Computed values

Task: estimate the r²SCAN+D3(BJ)-ATM result for a (110)-oriented surface of Zn3PtBa (Cmc2_1, orthorhombic) (8.1 Å film) (remark: doubtful).
Answer: density of states within about 0.2 eV of the Fermi energy 0.345 states/eV per atom

Task: estimate the optB88-vdW result for a film with its surfaces parallel to the (001) planes of ZnSr (about 12 Å thick, with Si for the outermost Zn) (remark: doubtful: the cells may differ in a second way, such as a distortion that only some of them made, so their differences needn't come from the stated change).
Answer: density of states within about 0.2 eV of the Fermi energy 0.750 states/eV per atom

Q: What does DFT (r2SCAN) give for a (110)-oriented surface of PtRhGe (F-43m, cubic) (8.1 Å film)?
A: The density of states within about 0.2 eV of the Fermi energy is 0.476 states/eV per atom.

Q: What does r²SCAN+SOC give for L21 InAu2Y?
A: The density of states within about 0.2 eV of the Fermi energy is 0.381 states/eV per atom and the mean carrier speed at the Fermi energy is 8.758 10⁵ m/s.

Task: estimate the DFT (r2SCAN) result for a (001)-oriented surface of Fe4ScP2 (P4_2/mnm, tetragonal) (7.0 Å film).
Answer: density of states within about 0.2 eV of the Fermi energy 0.424 states/eV per atom, near-EF spin polarization -36.51 % and maximum local spin moment 2.877 μB

Task: estimate the BEEF-vdW result for a (100)-oriented surface of Ga2NiRhLa (P4/nmm, tetragonal) (4.3 Å film) (remark: doubtful).
Answer: density of states within about 0.2 eV of the Fermi energy 0.526 states/eV per atom

Task: estimate the DFT-PBEsol result for a (11-20)-oriented surface of α-CTa2 (P-3m1, trigonal) (4.6 Å film).
Answer: density of states within about 0.2 eV of the Fermi energy 0.765 states/eV per atom

Q: What does hybrid DFT (HSE06) give for the (110) surface of Nb2FePd (P4/mmm) (4.0 Å film)?
A: The density of states within about 0.2 eV of the Fermi energy is 0.654 states/eV per atom.

Task: estimate the DFT (r2SCAN) result for a (100)-oriented surface of Cu2Mg2Ca (I4/mmm, tetragonal) (6.2 Å film).
Answer: density of states within about 0.2 eV of the Fermi energy 0.440 states/eV per atom

Task: estimate the vdW-DF-C09 result for a (100)-oriented surface of SnInPd2Sr (P4/nmm, tetragonal) (7.0 Å film).
Answer: density of states within about 0.2 eV of the Fermi energy 0.550 states/eV per atom

Task: estimate the WC result for a (100)-oriented surface of PdV4 (Fmmm, orthorhombic) (9.2 Å film).
Answer: density of states within about 0.2 eV of the Fermi energy 1.254 states/eV per atom

Task: estimate the DFT (LDA) result for a (11-20)-oriented surface of Ir3Mn (P-6m2, hexagonal) (8.0 Å film) (remark: doubtful).
Answer: density of states within about 0.2 eV of the Fermi energy 1.154 states/eV per atom, near-EF spin polarization 11.24 % and maximum local spin moment 3.448 μB